DFT results

## Na2N3I in P4/mbm
r²SCAN results
remark: doubtful
mh* (harmonic average over directions): 0.784 m_e

## ordered LaAlSe0.5S1.5 in Pm, monoclinic
vdW-DF-C09 results
remark: doubtful
mh* (harmonic average over directions): 0.951 m_e

## Fr2Ag3I2Br3 in C2/m, monoclinic
HSE results
remark: doubtful
mh* (harmonic average over directions): 5.829 m_e

## AgZnHgI5 in P1
rev-vdW-DF2 results
mh* (harmonic average over directions): 0.843 m_e
mixing energy relative to AgHg2I5 and AgZn2I5 in the P1 structure: 3.221 meV per atom

## Sc2PbHfO6 in R3
vdW-DF3-opt1 results
mh* (harmonic average over directions): 8.154 m_e
isotropic shear modulus μ (Hill approximation): 63.47 GPa
E_Hill: 167.2 GPa
elastic stiffness constant C11: 273.0 GPa
elastic stiffness constant C12: 139.8 GPa

## CdPb5S2Se4 in P1, triclinic
r²SCAN results
remark: doubtful
mh* (harmonic average over directions): 0.196 m_e

## BaCaAsBr in R-3m, rhombohedral
LDA results
mh* (harmonic average over directions): 3.579 m_e

## BaSr3AsBiO in I4mm, tetragonal
r2SCAN+D3(BJ)-ATM results
mh* (harmonic average over directions): 0.307 m_e
mixing energy relative to Sr4AsBiO and Ba4AsBiO in the I4mm structure: -12.47 meV per atom

## ZnPb2HgS4 in P-42m
r²SCAN results
mh* (harmonic average over directions): 0.696 m_e

## ordered Ca2ZnSb0.5As0.5Bi in Cm, monoclinic
r²SCAN results
mh* (harmonic average over directions): 0.154 m_e

## CuBSSe in I212121
r2SCAN+D4 results
mh* (harmonic average over directions): 0.640 m_e

## ordered Rb0.5Cs0.5ZnP in P-3m1, trigonal
TASK results
mh* (harmonic average over directions): 0.268 m_e

## Zr2Ir2BiSb in P-4m2, tetragonal
LDA results
mh* (harmonic average over directions): 0.304 m_e
isotropic shear modulus μ (Hill approximation): 69.54 GPa
E_Hill: 182.8 GPa
elastic stiffness constant C11: 258.3 GPa
elastic stiffness constant C12: 114.8 GPa

## Bi2Sb2S2Te3Se in Cm
r2SCAN+D3(BJ) results
remark: doubtful
mh* (harmonic average over directions): 0.473 m_e

## La2SrSnO6 in R-3, rhombohedral
r²SCAN results
mh* (harmonic average over directions): 1.215 m_e
isotropic shear modulus μ (Hill approximation): 49.98 GPa
E_Hill: 127.3 GPa
elastic stiffness constant C11: 206.7 GPa
elastic stiffness constant C12: 89.57 GPa

## Ag2LiSbTe4 in I-42m, tetragonal
r²SCAN results
remark: doubtful: the gap is so narrow that the bands may be inverted
mh* (harmonic average over directions): 0.174 m_e

## ScTaO4 (scandium orthotantalate) in I-4m2, tetragonal
GGA-PBEsol results
mh* (harmonic average over directions): 1.754 m_e
isotropic shear modulus μ (Hill approximation): 55.44 GPa
E_Hill: 150.6 GPa
elastic stiffness constant C11: 399.3 GPa
elastic stiffness constant C12: 102.1 GPa

## ordered Mg0.5Cd0.5SiP2 in I-4, tetragonal
HSEsol results
mh* (harmonic average over directions): 0.357 m_e
mixing energy relative to MgSiP2 and CdSiP2 in the I-42d structure: -2.502 meV per atom

## ordered Mg0.8Zn0.2S0.6Se0.4 in R3m, rhombohedral
r2SCAN+SOC results
mh* (harmonic average over directions): 0.476 m_e

## ordered Cd0.25Mg0.75Te0.25S0.25Se0.5 in Amm2, orthorhombic
GGA-PBEsol results
mh* (harmonic average over directions): 0.336 m_e

## ordered Sr0.5Ca0.5SnTe2 in P2/m, monoclinic
HSE results
mh* (harmonic average over directions): 0.300 m_e

## InGaAlAs3 in C222_1, orthorhombic
GGA-PBEsol results
mh* (harmonic average over directions): 0.104 m_e
isotropic shear modulus μ (Hill approximation): 35.54 GPa
E_Hill: 90.21 GPa
Voigt-Reuss-Hill Poisson ratio ν_VRH: 0.269
empirically estimated Vickers hardness: 5.366 GPa

## BaSrFeTaO6 in F-43m, cubic
AK13 results
remark: not the ground state; doubtful
mh* (harmonic average over directions): 0.712 m_e

## ordered PbSnTeS0.5Se0.5 in Cm, monoclinic
r²SCAN results
remark: doubtful
mh* (harmonic average over directions): 0.134 m_e

## Cs3OI in Pm-3m, cubic
revTPSS results
mh* (harmonic average over directions): 0.967 m_e

## ordered AlTe0.5Se0.5 in R3m, rhombohedral
PBEsol+D3 results
mh* (harmonic average over directions): 0.307 m_e
isotropic shear modulus μ (Hill approximation): 18.21 GPa
E_Hill: 45.97 GPa
elastic stiffness constant C11: 81.18 GPa
elastic stiffness constant C12: 22.27 GPa

## BeMg2O3 in Imm2
HSE results
remark: doubtful
mh* (harmonic average over directions): 1.123 m_e

## BaTiN2 in P4/nmm, tetragonal
PBEsol+SOC results
remark: doubtful
mh* (harmonic average over directions): 0.873 m_e

## LuY2N3 in Imm2
r²SCAN results
mh* (harmonic average over directions): 1.488 m_e

## Co2Ir2Sb4TeSe3 in P1
optB88-vdW+U results
remark: doubtful
mh* (harmonic average over directions): 0.274 m_e

## RbNaTl2BrCl3 in Pm
r²SCAN results
remark: doubtful
mh* (harmonic average over directions): 1.305 m_e

## Pb2Sn2HgS5 in Cm, monoclinic
GGA-PBEsol results
remark: doubtful
mh* (harmonic average over directions): 0.232 m_e